Computed values

## NbMoTi2O8 (C222), ε_biax = -4.5% in the (001) plane
r2SCAN meta-GGA results
average volume per atom: 12 Å³/atom

## Ni10HgAu (C2/m)
HSE12s results
remark: doubtful: the cells may be in different spin or electronic states, so their differences needn't come from the stated change
net magnetization: 0.8 Bohr magnetons per atom

## Ti3V3MoCo (Fmmm)
r2SCAN meta-GGA results
average volume per atom: 14 Å³/atom

## Sr3Ru2O7 (I4/mmm), +1% biaxial strain in the (110) plane
HISS results
net magnetization: 0.3 Bohr magnetons per atom

## HfVSn2S8 (P3m1), ε_biax = -0.5% in the (0001) plane
rev-vdW-DF2 results
ε⊥ (normal to the (0001) plane): 0.342 %

## K2CdGeSe3S (Cmc2_1)
DFT (PBEsol) results
conduction-band effective mass: 0.47 m_0

## Ni2B (I4/mcm), +6.75% shear strain between [001] and [100]
SCAN+rVV10 results
near-Fermi-level density of states (DOS, window half-width ≈ 0.2 eV): 0.572 states/eV per atom

## ScRhGa (Pnma)
HSE06 hybrid DFT results
remark: doubtful: it includes the strain energy of another functional's geometry
E_form: -1.0 eV/atom